First-principles data

formula & case & method & remark & ionization energy (IE) on the side with the higher vacuum energy [eV] & lower of the two faces' vacuum levels minus the valence band edge energy [eV] & electron affinity χ on the side with the higher vacuum level [eV] & electron affinity (EA) on the lower-vacuum-level side [eV] & computed band gap (counting any surface states) [eV] \\
\hline
vacuum-separated Hf$_{0.5}$Zr$_{0.5}$O$_2$ (010) slab containing 6 cation planes and constructed from the antipolar orthorhombic structure (space group Pbca) & indexed on a 10.0 × 5.2 × 5.1 Å cell, Hf and Zr in alternate planes, with 2 HF taken up on each face per 51 Å² cell & one-shot HSE06 on r2SCAN+rVV10 orbitals and geometries & not checked against measurements; sensitive to the arrangement of H; the k-mesh can miss a band edge & 8.38 & 8.31 & 2.86 & 2.79 & 5.52 \\